Within rVV10, monoclinic C₂₂H₁₇N (space group C2, no. 5) (pressurized to 4 GPa) (remark: doubtful: the cell isn't fully relaxed) is found to have a computed electronic band gap of 2.53 eV.